Computed values

## Cr [Pm-3n]
DFT (LDA) results
density of states N(E) averaged over approximately E_F ± 0.2 eV: 0.646 states/eV per atom